Computed values

| compound | space group | system | functional | remark | room-temperature resistivity [μΩ cm] | observed |
|---|---|---|---|---|---|---|
| Rh₂ZnB₂ | I4/mmm, tetragonal | - | DFT-PBEsol | - | 12 | - |
| Ti2GeSi3 | Pmm2 | - | DFT (r2SCAN) | - | 20 | - |
| SrAgZn₂Sn | Imm2, orthorhombic | - | DFT-PBEsol | - | 21 | - |
| Sc₃Ru₂Ga | P4/mmm, tetragonal | - | DFT (r2SCAN) | - | 11 | - |
| TiVGe | Pmm2 | - | DFT-PBEsol | - | 26 | - |
| Ba₄CuZn | P4/mmm, tetragonal | with the lattice vectors of Ba₄AgZn | DFT-PBEsol | - | 70 | - |
| YV₂Al₄ | I4/mmm, tetragonal | - | DFT-PBEsol | - | 29 | - |
| AgCu₂Ti | I-4m2, tetragonal | - | DFT-PBEsol | - | 34 | - |
| Ti₂CGe MAX phase | - | +0.5% isotropic strain within the (10-10) plane | DFT-PBEsol | - | 16 | unstrained Ti2CGe (211 MAX phase, P63/mmc): resistivity = 30 μΩ cm (300 K) |
| Hf₂O | P-3m1, trigonal | with the lattice vectors of Ti₂O | DFT (r2SCAN) | - | 13 | - |
| SrRuIrSi₂ | I-4m2, tetragonal | - | DFT (r2SCAN) | - | 22 | - |
| MgScAuPt | P4mm | - | DFT-PBEsol | - | 15 | - |
| TiRhAl₅ | P4/mmm, tetragonal | - | DFT-PBEsol | - | 16 | - |
| CuP | Cmcm, orthorhombic | with the lattice vectors of RuP | DFT-PBEsol | doubtful | 33 | - |
| Zn4RhNi | I4/mmm | - | DFT (r2SCAN) | - | 8 | - |
| Ti₂VAu | Ama2, orthorhombic | - | DFT (r2SCAN) | - | 51 | - |